DFT results

DFT (r2SCAN) gives Ca5Cu2In (space group I4/mcm) an average Bader charge of Ca of 1.26 e, an average Bader charge of Cu of -1.71 e and an average Bader charge of In of -2.89 e.
r²SCAN+rVV10 predicts that CsThSe2F (space group P21/m) has a 4p orbital population per Se atom (occupied states) of 4.7, an occupied Se 4p band center relative to the valence band maximum of -0.89 eV, a 2p orbital population per F atom (occupied states) of 5.5 and an occupied F 2p band center relative to the valence band maximum of -4.52 eV.